Simulation summary

- Ca2YZn9 [R-3m]: r²SCAN shear modulus of elasticity 40.1 GPa, Young modulus 101 GPa, Poisson's ratio 0.26, ρ 5.84 g/cm3, modulus of hydrostatic compression 70.2 GPa, universal anisotropy factor A_U 0.04
- Ba₂Cu₆P₃ [P6̄2m, hexagonal]: r²SCAN bulk modulus 49 GPa